Within r²SCAN, intermetallic Sr₂ZnAl₆ (C2/m) is found to have a mean distance between the strontium site and the 17 closest atoms of 3.482 angstrom. Ga3BP4 (R3m) was studied in GFN1-xTB (tight binding), where its second-order elastic constant C44 equals 39.09 GPa, its ν_VRH equals 0.292, its empirical Vickers hardness estimate equals 6.058 GPa, its longitudinal sound velocity vl (polycrystalline) equals 6.177 km s⁻¹, its transverse acoustic velocity vT in polycrystalline form equals 3.349 km s⁻¹ and its Debye temperature derived from elastic moduli equals 410.2 K. Within r2SCAN+D3(BJ), MgAt₂ (P4₂/nmc) is found to have a CBM effective mass of 0.21 m_0. Within r²SCAN, LiLa₂CuO₂Se₂ (P4̄m2) is found to have a lowest optical-branch frequency at the BZ center (negative for an imaginary mode) of 65.37 cm^-1, an average ε∞ of 6.178, a mean long-wavelength refractive index of 2.486 and a birefringence (ne − no) of -0.122.